{"compound": "ZnAlAsS", "space_group": "R3m, No. 160", "method": "DFT-PBEsol", "elastic constant C13 [GPa]": 40.35, "elastic constant C33 [GPa]": 141.3, "elastic constant C44 [GPa]": 32.29, "Poisson's ratio (Hill average)": 0.283, "longitudinal speed of sound in a polycrystal [km/s]": 5.572, "transverse speed of sound in a polycrystal [km/s]": 3.064}
{"compound": "calcium metatantalate (CaTa₂O₆)", "space_group": "P3̄1m, No. 162", "method": "DFT-PBEsol", "elastic constant C13 [GPa]": 59.19, "elastic constant C33 [GPa]": 106.4, "elastic constant C44 [GPa]": 42.88, "Poisson's ratio (Hill average)": 0.296, "longitudinal speed of sound in a polycrystal [km/s]": 5.116, "transverse speed of sound in a polycrystal [km/s]": 2.753}